Computed values

Within LDA, orthorhombic (oIII, Pca2_1) Hf₀.₅Zr₀.₅O₂ with 1.56% of its oxygen sites left vacant without charge compensation ((001) film at 0% biaxial strain, one quasi-random Hf16Zr16O63 cell, lowest unconstrained path found for polarization reversal in 32 formula units) (remark: not checked against measurements; a path that begins at a vacancy wasn't tried) is found to have a polarization switching barrier of 34.8 meV per formula unit.